Calculated properties

1. three-step thermal ALD of Ru on the Ru(0001) surface with sequential [RuCl₂(CO)₃]2, O₂ and H₂ exposures, doses: 10 Pa for 2 s then 100 Pa for 10 s then 100 Pa for 10 s, with 5 s purges: a mean-field microkinetic model on optB88-vdW//rev-vdW-DF2 (worse than guessing on published processes) (remark: this model missed its lab check; the model has no sink for the precursor's carbon, so any that stays limits growth; no sign that the precursor is stable) upper edge of the ALD window within the scanned range of 50 to 400 °C 325 °C
2. a-InGaZnO₄ obtained at a quenching rate of 270 K ps⁻¹, O atom (bonded to 2 Ga and 1 Zn; 2.52 Å from the defect) at interstitial H (charge -1; as H on metal; nearest metals Ga at 1.8 Å, Zn at 1.8 Å, Zn at 2.0 Å, Ga at 2.7 Å and In at 3.5 Å): DFT-r2SCAN (remark: such values missed their lab check; a learned potential made the glass; usually not the lowest form at this charge) ¹⁷O quadrupole coupling constant (C_Q) 4.19 MHz, asymmetry parameter of the nuclear quadrupole interaction 0.45
3. a-SiO₂ slab with 4.1 surface OH per nm², reaction Ru(acac)2(CO)2 → Ru(acac)2(CO)* + CO (Ru(acac)2(CO)2 = bis(acetylacetonato)dicarbonylruthenium) at a full inhibitor layer of (dimethylamino)trimethylsilane (bound by SiMe3(NMe2) + H* → SiC3H9* + C2H7N; 2.8 per nm²), surface cell area 1.45 nm²: HSE06-D3(BJ)//r2SCAN+rVV10 (remark: not checked against measurements; one patch of a glass that a learned potential made; the slab has a lower form) reaction energy from the separated reactants to the adsorbed products 2.01 eV
4. Si(111), with one H on each top Si atom, etch step (*Si)3SiH + Br2(g) → (*Si)3SiBr + HBr(g) (Br2 replacing H), 1.15 nm² cell: HSE06-D3(BJ)//r2SCAN+rVV10 (remark: not checked against measurements) adsorption energy before reaction (negative if bound) -0.37 eV, lowest reaction energy found among the sites, separated reactants to separated products -2.05 eV
5. m-HfO₂, carbon-titanium pair (C_O–Ti_Hf), charge +2, at a 3-fold site of O, C1 symmetry, local vibrational mode: the only one: DFT-r2SCAN KE(defect C)/KE(mode) 0.70, fraction of the mode's kinetic energy on one O atom 1.47 Å from the defect C atom 0.14, fraction of the mode's kinetic energy on one O atom 1.49 Å from the defect C atom 0.08, fraction of the mode's kinetic energy on a Ti atom 1.97 Å from the defect's C atom 0.03
6. the gas-phase reaction Hhfac → CF3C(OH)CHCO + CF3, Hhfac: hexafluoroacetylacetone (enol), hfac: hexafluoroacetylacetonate: a collision-limit estimate on PBE0-D3(BJ) with Lindemann falloff (remark: not checked against measurements) log10 of the upper limit to the rate constant in s⁻¹ at 300 °C in 100 Pa of N₂ -11.6
7. bare Cu(111) facet, reaction MoO2Cl2 → MoOCl2* + O* (dissociative adsorption), 0.88 nm² supercell: RPBE//r2SCAN+rVV10 (remark: not checked against measurements; a structure isn't fully relaxed) reaction energy from separated reactants to product 1.64 eV
8. the gas-phase oxygen transfer MoCl4 + N2O → MoOCl4 + N2: transition-state theory with Eckart tunneling on PBE0-D3(BJ)//ωB97X-D3(BJ) (remark: the same calculation in ωB97M-V missed its lab check on rates; spin-contaminated; needs a change of spin, so may be far slower) log10 of the high-pressure rate constant k∞ (cm³ molecule⁻¹ s⁻¹) on the singlet potential energy surface at T = 100 °C -32.5, log10 of the high-pressure rate constant k∞ (cm³ molecule⁻¹ s⁻¹) on the singlet potential energy surface at T = 200 °C -28.5, log10 of the high-pressure rate constant k∞ (cm³ molecule⁻¹ s⁻¹) on the singlet potential energy surface at T = 300 °C -25.9, log10 of the high-pressure rate constant k∞ (cm³ molecule⁻¹ s⁻¹) on the singlet potential energy surface at T = 400 °C -23.9
9. otherwise H-covered Si(001)-2×1, reaction Si2H5* + H* → SiH2* + SiH4(g) (elimination from an adsorbed fragment; the group's SiH3 leaves with the other site's H) at neighbouring atoms of two dimers in one row (Ge-Si2H5 and Ge-H), 2.36 nm² cell: rev-vdW-DF2//r2SCAN+rVV10 (remark: not checked against measurements) reaction energy to the separated products 0.93 eV, reaction energy to the adsorbed products, before desorption 0.70 eV, energy needed to release the adsorbed product into the gas phase 0.23 eV
10. Mo (110), bare, reaction [C2H5O]* + Ru(EtCp)2 → EtCp* + [C2H5O]Ru(EtCp) (Ru(EtCp)2 = bis(ethylcyclopentadienyl)ruthenium) at a full inhibitor layer of ethanol (bound by EtOH → C2H5O* + ½ H2; 5.9 per nm²), 1.54 nm² surface unit cell, gas-phase pressure of 10 Pa: transition-state theory on rev-vdW-DF2//r2SCAN+rVV10 (remark: not checked against measurements; a structure isn't fully relaxed; an inhibitor lifts off the surface, over an unknown barrier; from a constrained structure, not a true saddle; with estimated vibrations) log10 of the rate constant from the adsorbed state in s⁻¹ at 250 °C -38.8
11. Zr-N bond breaking at the oxidized surface of zirconium nitride (modeled by the cluster Zr(OH)₃-NHZr(OH)₃) by an aqueous F⁻ etchant, 1 M etchant, 3 more waters treated explicitly, bond from the metal to the incoming group forms first: r2SCAN-D4/SMD//B3LYP-D4 (remark: this method missed its lab check; the metal has fewer neighbors than in many solids, so may react far more easily than its film; the metal may hold too few waters; ωB97M-V's barriers on metals are below measured ones; forms with a further bridge, which can be much lower, were left out) effective activation Gibbs energy at 25 °C (maximum rise above the lowest preceding minimum, reactants included) 50.6 kJ/mol, per-bond log10 TST rate (rate in s⁻¹) for 1 M etchant at T = 25 °C 3.9
12. gas-phase ion-pair formation e⁻ + SeH(OMe) → SeH⁻ + OCH3⁺ (rearranged) + e⁻: ωB97M-V//ωB97X-D3(BJ) (remark: not checked against measurements) thermochemical onset at 0 K 7.16 eV
13. NbAl3 (I4/mmm), (110) surface, D022 structure, 16.3 Å slab, relaxed in the 1×1 cell, cut between atomic planes 1.35 Å apart, with Al outermost on one side and Nb and Al on the other, on the side cut with Nb and Al outermost, for the Nb atom 1.10 Å below the outermost atom: DFT-r2SCAN (remark: r2SCAN probably overstates the clean faces' magnetism) atomic displacement along the outward surface normal from the bulk-truncated position -1.11 angstrom, in-plane displacement from the bulk position 2.54 angstrom, partial charge from Bader analysis -0.21 e, shortest Nb-Al interatomic distance 2.701 angstrom
14. IrAl (Pm-3m), free-standing 1.12 nm thick (111) film, 13 atomic layers, both faces Al-terminated: DFT-r2SCAN (remark: this method missed its lab check on elements' work functions) work function Φ 4.80 eV